CSi3 [No. 59] was studied in r2SCAN+rVV10 (remark: doubtful: it includes the strain energy of another functional's geometry), where its ΔHf equals 0.12 eV atom⁻¹.

Within r²SCAN, Ru2Ni2Cu3 [No. 160] is found to have a ΔHf of 0.17 eV atom⁻¹.